Computed values

- Ti_Mo substitutional defect at the (112) symmetric [1-10]-tilt grain boundary in C11b MoSi₂, substitutional at the most compressed Mo site, one solute per 0.82 nm²: r²SCAN (remark: not checked against measurements) E_seg vs. substitutional solute in bulk MoSi₂ (E_seg < 0: segregation favored) -0.14 eV